Compound	Symmetry	Theory	Result
EuF6LiNi	P-31c, No. 163	HSE06	sizes of the largest moments within atomic spheres (Eu) 5.87 μB; sizes of the largest moments within atomic spheres (Ni) 1.76 μB
Ca3Cl10Tl4	I4/mmm, No. 139	r2SCAN+rVV10	electrons per atom (filled shells, Tl 6s) 2.0; band centre from the valence band top (filled shells, Tl 6s) -2.94 eV; electrons per atom (filled shells, Tl 6p) 0.6; electrons per atom (filled shells, Cl 3p) 5.7; band centre from the valence band top (filled shells, Cl 3p) -1.17 eV